Simulation summary

Q: What does G₀W₀@r2SCAN give for Pd5 Se4 (space group P2_1/c)?
A: The G0W0 quasiparticle lifetime of electrons 2 eV above the Fermi level is 3.4 fs, the electron inelastic mean free path λ at 2 eV in the G0W0 approximation is 0.9 nm, the electron inelastic mean free path λ at 5 eV in the G0W0 approximation is 0.8 nm, the G0W0 hole lifetime at 2 eV is 5.6 fs and the hole λ_inel (2 eV, G₀W₀) is 0.6 nm.

Q: What does G₀W₀@r2SCAN give for In1 N1 Zr3 (space group Pm-3m)?
A: The G0W0 quasiparticle lifetime of electrons 2 eV above the Fermi level is 3.5 fs, the electron inelastic mean free path λ at 2 eV in the G0W0 approximation is 1.2 nm, the electron inelastic mean free path λ at 5 eV in the G0W0 approximation is 0.4 nm, the G0W0 hole lifetime at 2 eV is 5.4 fs and the hole λ_inel (2 eV, G₀W₀) is 1.3 nm.

Q: What does G₀W₀@r2SCAN give for C4 Ti1 V3 (space group I4/mmm)?
A: The G0W0 quasiparticle lifetime of electrons 2 eV above the Fermi level is 2.7 fs, the electron inelastic mean free path λ at 2 eV in the G0W0 approximation is 0.6 nm, the electron inelastic mean free path λ at 5 eV in the G0W0 approximation is 0.8 nm, the G0W0 hole lifetime at 2 eV is 8.2 fs and the hole λ_inel (2 eV, G₀W₀) is 5.6 nm.

Q: What does G₀W₀@r2SCAN give for alpha-Ti (space group P63/mmc)?
A: The G0W0 quasiparticle lifetime of electrons 2 eV above the Fermi level is 2.67 fs, the electron inelastic mean free path λ at 2 eV in the G0W0 approximation is 0.9 nm, the electron inelastic mean free path λ at 5 eV in the G0W0 approximation is 0.5 nm, the G0W0 hole lifetime at 2 eV is 2.8 fs and the hole λ_inel (2 eV, G₀W₀) is 0.8 nm.

Task: estimate the G₀W₀@r2SCAN result for Sc3RuC4 (space group Immm).
Answer: G0W0 quasiparticle lifetime of electrons 2 eV above the Fermi level 6.4 fs, electron inelastic mean free path λ at 2 eV in the G0W0 approximation 1.83 nm, electron inelastic mean free path λ at 5 eV in the G0W0 approximation 0.5 nm, G0W0 hole lifetime at 2 eV 5.0 fs and hole λ_inel (2 eV, G₀W₀) 2.0 nm

Task: estimate the G₀W₀@r2SCAN result for IrAl3 (space group P63/mmc).
Answer: G0W0 quasiparticle lifetime of electrons 2 eV above the Fermi level 7.1 fs, electron inelastic mean free path λ at 2 eV in the G0W0 approximation 4.7 nm, electron inelastic mean free path λ at 5 eV in the G0W0 approximation 2.1 nm, G0W0 hole lifetime at 2 eV 12.4 fs and hole λ_inel (2 eV, G₀W₀) 7.0 nm

Task: estimate the G₀W₀@r2SCAN result for Ge1 In1 Pd4 (space group Pmc2_1) (start: r²SCAN).
Answer: G0W0 quasiparticle lifetime of electrons 2 eV above the Fermi level 12.3 fs, electron inelastic mean free path λ at 2 eV in the G0W0 approximation 8.1 nm, G0W0 hole lifetime at 2 eV 10.8 fs, hole λ_inel (2 eV, G₀W₀) 1.3 nm and electron inelastic mean free path λ at 5 eV in the G0W0 approximation 1.66 nm

Q: What does G₀W₀@r2SCAN give for Al4 C4 Zr1 (space group P-3m1)?
A: The G0W0 quasiparticle lifetime of electrons 2 eV above the Fermi level is 9.0 fs, the electron inelastic mean free path λ at 2 eV in the G0W0 approximation is 4.8 nm, the electron inelastic mean free path λ at 5 eV in the G0W0 approximation is 1.3 nm, the G0W0 hole lifetime at 2 eV is 3.8 fs and the hole λ_inel (2 eV, G₀W₀) is 1.4 nm.

Task: estimate the G₀W₀@r2SCAN result for Sc2 Zn3 (space group Cmcm).
Answer: G0W0 quasiparticle lifetime of electrons 2 eV above the Fermi level 3.6 fs, electron inelastic mean free path λ at 2 eV in the G0W0 approximation 0.8 nm, electron inelastic mean free path λ at 5 eV in the G0W0 approximation 0.3 nm, G0W0 hole lifetime at 2 eV 2.5 fs and hole λ_inel (2 eV, G₀W₀) 1.4 nm

Q: What does G₀W₀@r2SCAN give for B3 Cr2 (space group Cmcm)?
A: The G0W0 quasiparticle lifetime of electrons 2 eV above the Fermi level is 3.7 fs, the electron inelastic mean free path λ at 2 eV in the G0W0 approximation is 0.6 nm, the electron inelastic mean free path λ at 5 eV in the G0W0 approximation is 0.4 nm, the G0W0 hole lifetime at 2 eV is 4.1 fs and the hole λ_inel (2 eV, G₀W₀) is 1.0 nm.

Q: What does G₀W₀@r2SCAN give for Ag2 Li2 Sr1 (space group I4/mmm)?
A: The G0W0 quasiparticle lifetime of electrons 2 eV above the Fermi level is 3.2 fs, the electron inelastic mean free path λ at 2 eV in the G0W0 approximation is 2.1 nm, the electron inelastic mean free path λ at 5 eV in the G0W0 approximation is 0.54 nm, the G0W0 hole lifetime at 2 eV is 4.1 fs and the hole λ_inel (2 eV, G₀W₀) is 2.4 nm.

Task: estimate the G₀W₀@r2SCAN result for C1 V3 (space group C222_1) (start: r²SCAN).
Answer: G0W0 quasiparticle lifetime of electrons 2 eV above the Fermi level 5.6 fs, electron inelastic mean free path λ at 2 eV in the G0W0 approximation 0.8 nm, G0W0 hole lifetime at 2 eV 4.2 fs, hole λ_inel (2 eV, G₀W₀) 0.6 nm and electron inelastic mean free path λ at 5 eV in the G0W0 approximation 0.2 nm

Task: estimate the G₀W₀@r2SCAN result for N4 Ti4 V1 (space group I4/m).
Answer: G0W0 quasiparticle lifetime of electrons 2 eV above the Fermi level 4.6 fs, electron inelastic mean free path λ at 2 eV in the G0W0 approximation 0.8 nm, electron inelastic mean free path λ at 5 eV in the G0W0 approximation 0.3 nm, G0W0 hole lifetime at 2 eV 4.8 fs and hole λ_inel (2 eV, G₀W₀) 1.35 nm

Q: What does G₀W₀@r2SCAN give for Hf3 Ir1 (space group I-42m)?
A: The G0W0 quasiparticle lifetime of electrons 2 eV above the Fermi level is 4.8 fs, the electron inelastic mean free path λ at 2 eV in the G0W0 approximation is 0.7 nm, the electron inelastic mean free path λ at 5 eV in the G0W0 approximation is 0.2 nm, the G0W0 hole lifetime at 2 eV is 2.7 fs and the hole λ_inel (2 eV, G₀W₀) is 0.7 nm.

Task: estimate the G₀W₀@r2SCAN result for L13 Pt3Cu.
Answer: G0W0 quasiparticle lifetime of electrons 2 eV above the Fermi level 6.6 fs, electron inelastic mean free path λ at 2 eV in the G0W0 approximation 7.6 nm, electron inelastic mean free path λ at 5 eV in the G0W0 approximation 3.0 nm, G0W0 hole lifetime at 2 eV 2.2 fs and hole λ_inel (2 eV, G₀W₀) 0.7 nm

Q: What does G₀W₀@r2SCAN give for Ti3GaC2 MAX phase?
A: The G0W0 quasiparticle lifetime of electrons 2 eV above the Fermi level is 8.5 fs, the electron inelastic mean free path λ at 2 eV in the G0W0 approximation is 2.5 nm, the electron inelastic mean free path λ at 5 eV in the G0W0 approximation is 0.5 nm, the G0W0 hole lifetime at 2 eV is 10.4 fs and the hole λ_inel (2 eV, G₀W₀) is 3.5 nm.